According to DFT (LDA), La$_2$NiSi$_3$ [P$\bar{6}$m2, hexagonal] has a density of states within about 0.2 eV of the Fermi level of 0.733 states/eV per atom.

At the DFT-PBEsol level, Mo3CP2 [R32] shows a density of states within about 0.4 eV of the Fermi level of 0.429 states/eV per atom, a shear modulus (Hill average) of 143.8 GPa, a Young's modulus (Hill average) of 366.0 GPa, an elastic constant C11 of 398.9 GPa, an elastic constant C12 of 170.1 GPa and an elastic constant C13 of 193.9 GPa.